When BaPd2Bi (Pmmn) is calculated with r2SCAN+rVV10, the unscreened plasma energy of the conduction electrons is 3.51 eV, the smallest principal Drude plasma energy ħω_p is 1.71 eV, the ħω of the lowest plasmon is 10.40 eV, the solar absorptance α_s (opaque) is 54 %, the visible light transmittance of a 10 nm film is 36 % and the width of the hyperbolic frequency range is 0.19 eV.
We ran r2SCAN on orthorhombic MoP2 (Cmc2_1) and found that its unscreened plasma energy of the conduction electrons is 2.09 eV, its smallest principal Drude plasma energy ħω_p is 1.80 eV, its onset of interband transitions is 0.54 eV, its solar absorptance α_s (opaque) is 54 %, its visible light transmittance of a 10 nm film is 21 % and its width of the hyperbolic frequency range is 0.03 eV.
We ran r2SCAN on trigonal Ti3PO2 (P-3m1) and found that its unscreened plasma energy of the conduction electrons is 2.75 eV, its ħω of the lowest plasmon is 16.00 eV, its −Re(ε)/Im(ε) at a wavelength of 633 nm is 0.77, its solar absorptance α_s (opaque) is 32 %, its visible light transmittance of a 10 nm film is 32 % and its avg. Im ε_inter for λ from 800 to 2500 nm is 56.
When orthorhombic Y3Pt3Zn (Cmcm) is calculated with r2SCAN, the unscreened plasma energy of the conduction electrons is 3.38 eV, the smallest principal Drude plasma energy ħω_p is 2.18 eV, the ħω of the lowest plasmon is 12.75 eV, the −Re(ε)/Im(ε) at a wavelength of 633 nm is 0.49, the solar absorptance α_s (opaque) is 40 % and the visible light transmittance of a 10 nm film is 36 %.
We ran r2SCAN on tetragonal MoNi12Ge3 (P4/mmm) and found that its unscreened plasma energy of the conduction electrons is 2.37 eV, its smallest principal Drude plasma energy ħω_p is 1.46 eV, its ħω of the lowest plasmon is 17.98 eV, its −Re(ε)/Im(ε) at a wavelength of 633 nm is 0.38, its solar absorptance α_s (opaque) is 35 % and its visible light transmittance of a 10 nm film is 17 %.
When trigonal Nb4V2Mo3 (P-3m1) is calculated with r2SCAN, the unscreened plasma energy of the conduction electrons is 5.66 eV, the smallest principal Drude plasma energy ħω_p is 5.42 eV, the ħω of the lowest plasmon is 10.94 eV, the −Re(ε)/Im(ε) at a wavelength of 633 nm is 0.07, the solar absorptance α_s (opaque) is 33 % and the visible light transmittance of a 10 nm film is 16 %.
We ran r2SCAN on orthorhombic Mg6In5 (Cmmm) and found that its unscreened plasma energy of the conduction electrons is 6.42 eV, its smallest principal Drude plasma energy ħω_p is 5.99 eV, its ħω of the lowest plasmon is 11.34 eV, its −Re(ε)/Im(ε) at a wavelength of 633 nm is 0.93, its solar absorptance α_s (opaque) is 20 % and its visible light transmittance of a 10 nm film is 14 %.
We ran r2SCAN on tetragonal SrPd8Zn4 (I4/mmm) and found that its unscreened plasma energy of the conduction electrons is 4.43 eV, its smallest principal Drude plasma energy ħω_p is 4.34 eV, its −Re(ε)/Im(ε) at a wavelength of 633 nm is 0.26, its solar absorptance α_s (opaque) is 39 %, its visible light transmittance of a 10 nm film is 28 % and its width of the hyperbolic frequency range is 0.00 eV.